Sc₂RuNi (P4/mmm) (at a pressure of 5 GPa) was studied in PBEsol, where its lowest optical phonon at the zone centre (negative if imaginary) equals 151.6 cm⁻¹. Within MACE-MPA-0 (machine-learned potential), SrAgSn₃ (I4mm) is found to have a lowest optical phonon at the zone centre (negative if imaginary) of 31.53 cm⁻¹. Mg₂Al₂S₃Te₂ (P-3m1) was studied in rVV10, where its lowest optical phonon at the zone centre (negative if imaginary) equals 31.48 cm⁻¹. Within r2SCAN, polonium dioxide (PoO₂) (Fm-3m) ((001) in-plane biaxial strain of +3%, no out-of-plane cell relaxation) is found to have a lowest optical phonon at the zone centre (negative if imaginary) of -111.7 cm⁻¹. indium niobate (InNbO₄) (P2/c) was studied in r2SCAN, where its lowest optical phonon at the zone centre (negative if imaginary) equals 119.1 cm⁻¹, its mean lattice thermal conductivity at 300 K equals 9.779 W/(m K) and its mean lattice thermal conductivity at 300 K with a single isotope of each element equals 9.786 W/(m K). Within MACE-MPA-0 (machine-learned potential), HfPt5 (Cmmm) is found to have a lowest optical phonon at the zone centre (negative if imaginary) of 81.53 cm⁻¹. NiAu₂CuSn₂ (Immm) (uniaxial [001] strain of +0.75%) was studied in PBEsol, where its lowest optical phonon at the zone centre (negative if imaginary) equals 52.91 cm⁻¹. Ga4NP2As (Cm) was studied in MACE-MPA-0 (machine-learned potential), where its lowest optical phonon at the zone centre (negative if imaginary) equals 77.55 cm⁻¹. Cs2HgGeCl6 (Fm-3m) was studied in vdW-DF3-opt2, where its lowest optical phonon at the zone centre (negative if imaginary) equals 29.65 cm⁻¹. Within MACE-MPA-0 (machine-learned potential), InGa5P3Sb3 (P3m1) is found to have a lowest optical phonon at the zone centre (negative if imaginary) of 27.64 cm⁻¹. Fr₂CuAgTiS₄ (C222) (uniaxially strained by +2% along [010], zero transverse strain) was studied in PBEsol, where its lowest optical phonon at the zone centre (negative if imaginary) equals 19.10 cm⁻¹, its mean electronic relative permittivity equals 5.529 and its long-wavelength refractive index (mean over directions) equals 2.352. HfSi₅C₆ (R3) (biaxial ε_∥ = +3%, (0001) plane) was studied in PBEsol, where its lowest optical phonon at the zone centre (negative if imaginary) equals 116.9 cm⁻¹, its mean electronic relative permittivity equals 8.927, its long-wavelength refractive index (mean over directions) equals 2.988 and its birefringence (extraordinary less ordinary index) equals 0.068. AgHg₂InSe₄ (I-42m) was studied in rev-vdW-DF2, where its lowest optical phonon at the zone centre (negative if imaginary) equals 12.11 cm⁻¹. Within SevenNet-0 (machine-learned potential), fluorite-type PtGa₂ (uniaxial [001] strain of +2%) is found to have a lowest optical phonon at the zone centre (negative if imaginary) of 132.4 cm⁻¹. Within PET-OMat-S (machine-learned potential), ordered Ta₀.₅Nb₀.₅WP₂ (P-6m2) is found to have a lowest optical phonon at the zone centre (negative if imaginary) of 94.14 cm⁻¹. Within r2SCAN+D3(BJ), 1T-platinum disulfide (biaxial ε_∥ = -1.5%, (10-10) plane) is found to have a lowest optical phonon at the zone centre (negative if imaginary) of 307.2 cm⁻¹.